First-principles data

We ran r²SCAN on the (101) face of BaRu₂Si₂ (barium ruthenium silicide) in Fddd, #70 and found that its surface energy is 1.33 J/m2. We ran r²SCAN on the (210) face of TiNbN₂ (titanium niobium nitride) in P4/mmm, #123 and found that its surface energy is 1.76 J/m2. When the (11-20) surface of Co4Si3P in R3 (no spin) is calculated with r²SCAN, the surface energy is 1.42 J/m2. When Ac₂Ba₂GeSe₂S(100) in Pmma, #51 is calculated with r²SCAN, the surface energy is 0.43 J/m2. We ran r2SCAN+rVV10 on the (012) face of Cs₆TlPb₅Br₁₈ (cesium thallium lead bromide) in P1̄, #2 (remark: may be polar) and found that its surface energy is 0.28 J/m2. When the (112̄0) face of La-Ni-Pt-Al compound La₃Ni₂PtAl₃ in P6̄2m, #189 (no spin) is calculated with r²SCAN, the surface energy is 1.13 J/m2. When the (101̄3) face of MoN₂ (molybdenum nitride) in P6₃/mmc, #194 is calculated with r2SCAN+rVV10, the surface energy is 3.00 J/m2. We ran r2SCAN+rVV10 on the (100) surface of MoHg7As6P6O in P1 (remark: may be polar) and found that its surface energy is 0.44 J/m2. We ran r2SCAN+rVV10 on the (001) face of Ta₃W₂Sb (tantalum tungsten antimonide) in P4/nmm, #129 and found that its surface energy is 0.42 J/m2. We ran r²SCAN on ordered Ba₀.₅Ca₀.₅H₂(001) in Pnma, #62 (remark: perhaps lowered by a distortion) and found that its surface energy is 0.39 J/m2. We ran r²SCAN on Sn₄In₇Zn₄MoSb₁₅Br(100) in P1, #1 and found that its surface energy is 0.44 J/m2. We ran r2SCAN+U+rVV10 on the (100) face of Li₂V₄O₁₁ (lithium vanadium oxide) in P1̄, #2 and found that its surface energy is 0.27 J/m2. We ran r²SCAN on the (0001) face of Bi₁₃O₂₀ (bismuth oxide) in R3, #146 (remark: may be polar) and found that its surface energy is 0.55 J/m2. We ran r2SCAN+rVV10 on Li₂P₂Se₆(001) in C2/m, #12 and found that its surface energy is 0.14 J/m2. We ran r²SCAN on Ca₄EuO₁₀B₃(010) in Cm, #8 and found that its surface energy is 2.10 J/m2. When the (112) face of PbSm₂ZrO₇ (lead samarium zirconium oxide) in P4₁22, #91 is calculated with r²SCAN, the surface energy is 1.16 J/m2. When the (101) face of CuNb₂O₆ (copper niobium oxide) in P2₁/c, #14 is calculated with r²SCAN, the surface energy is 0.75 J/m2. When the (20-21) surface of V3IrAl2 in P6/mmm is calculated with GGA-PBEsol, the surface energy is 2.32 J/m2. When the (110) face of Ti-Fe-Al compound Ti₃Fe₉Al₄ in P4/mmm, #123 is calculated with r²SCAN, the surface energy is 2.02 J/m2. When Sc₁₆GdBa₁₄KO₄₀(201) in Pm, #6 is calculated with r²SCAN, the surface energy is 0.83 J/m2. When the (011̄5) face of Pt₂GaSi₃ (platinum gallium silicide) in R3m, #160 is calculated with r²SCAN, the surface energy is 1.13 J/m2. We ran r²SCAN on the (011̄2) face of NbMoC (niobium molybdenum carbide) in P3m1, #156 and found that its surface energy is 2.65 J/m2. We ran r²SCAN on the (0001) face of Li-Pt compound LiPt in P6̄m2, #187 and found that its surface energy is 1.24 J/m2. We ran r2SCAN+rVV10 on KB₂C₄N(001) in P1̄, #2 and found that its surface energy is 0.52 J/m2. We ran r2SCAN+rVV10 on the (131) surface of Nb3Si5As in C2 and found that its surface energy is 2.02 J/m2. We ran r²SCAN on the (110) face of Nb-Co compound Nb₅Co in Cmmm, #65 (no spin) and found that its surface energy is 2.48 J/m2. We ran r²SCAN on the (0001) surface of Cr3Ta9S16 in P-3m1 and found that its surface energy is 0.91 J/m2. When hexagonal TiB₂(101̄1) is calculated with r²SCAN, the surface energy is 3.24 J/m2. When PbHgCd₄O₁₀B₂(001) in Pnma, #62 is calculated with r²SCAN, the surface energy is 0.79 J/m2. We ran r²SCAN on the (210) surface of Ca2GeS4 in Pnma and found that its surface energy is 0.65 J/m2. When α-MnSrO₃(112̄0) in P6₃/mmc, #194 is calculated with r²SCAN, the surface energy is 1.30 J/m2. We ran r²SCAN on Be₂Hg₁₆GdLiSe₂₀(101) in P4̄, #81 (remark: perhaps lowered by a distortion) and found that its surface energy is 0.27 J/m2.